First-principles data

Task: estimate the DFT-r2SCAN result for KO₃Br (R3m) (under +4.5% shear between [0001] and [112̄0]).
Answer: hole mass (harmonic mean over directions) 1.436 m_e, energy relative to the unstrained cell 2.087 meV/atom and shear stress 0.841 GPa